With G0W0@r2SCAN, we obtain for hexagonal CsAs4O6I (P6/mmm) a calculated QP gap at the G0W0 level of 4.55 eV.